Calculated properties

Q: What does GGA-PBE give for InCu2GaO4 (P2/m)?
A: The G_H is 44.85 GPa, the modulus of elasticity (Hill average) is 120.8 GPa, the Hill-averaged Poisson ratio is 0.347, the speed of sound (longitudinal, polycrystalline) is 5.615 km s⁻¹ and the S-wave velocity of the polycrystalline material is 2.716 km s⁻¹.

Q: What does GGA-PBE give for ScN (scandium nitride) (F-43m) (on the lattice of InN)?
A: The G_H is 47.27 GPa, the modulus of elasticity (Hill average) is 121.6 GPa, the C11 is 134.5 GPa, the C12 is 74.93 GPa and the C44 is 64.40 GPa.

Q: What does MACE-MPA-0 (machine-learned potential) give for SnSiC2 (P3m1)?
A: The G_H is 80.11 GPa, the modulus of elasticity (Hill average) is 204.9 GPa, the C11 is 267.1 GPa, the C12 is 102.0 GPa, the C13 is 86.86 GPa and the C33 is 305.0 GPa.

Q: What does PET-OMat-S (machine-learned potential) give for Zn2SnSeTe2 (P-3m1)?
A: The G_H is 19.91 GPa, the modulus of elasticity (Hill average) is 52.84 GPa, the C11 is 76.28 GPa, the C12 is 40.11 GPa, the C13 is 36.19 GPa and the C33 is 81.22 GPa.

Q: What does MACE-MPA-0 (machine-learned potential) give for NiRuCo2 (P-6m2) (remark: not the ground state)?
A: The G_H is 108.8 GPa, the modulus of elasticity (Hill average) is 279.0 GPa, the C11 is 382.9 GPa, the C12 is 160.9 GPa, the C13 is 118.1 GPa and the C33 is 371.2 GPa.

Task: estimate the Stillinger-Weber (force field) result for Zn2HgCdS4 (Cm).
Answer: G_H 32.73 GPa, modulus of elasticity (Hill average) 86.75 GPa, Hill-averaged Poisson ratio 0.326, speed of sound (longitudinal, polycrystalline) 4.868 km s⁻¹, S-wave velocity of the polycrystalline material 2.476 km s⁻¹ and Debye temperature from elastic wave velocities 293.8 K

Task: estimate the MACE-MPA-0 (machine-learned potential) result for Mn4Cu4PAs3 (Amm2) (remark: not the ground state).
Answer: G_H 27.30 GPa, modulus of elasticity (Hill average) 71.51 GPa, Hill-averaged Poisson ratio 0.309, speed of sound (longitudinal, polycrystalline) 3.705 km s⁻¹, S-wave velocity of the polycrystalline material 1.946 km s⁻¹ and Debye temperature from elastic wave velocities 268.8 K

Q: What does MACE-MPA-0 (machine-learned potential) give for Pb5Zr3Hf2O15 (R3m)?
A: The G_H is 54.56 GPa, the modulus of elasticity (Hill average) is 142.7 GPa, the C11 is 227.3 GPa, the C12 is 96.46 GPa, the C13 is 76.20 GPa and the C33 is 173.5 GPa.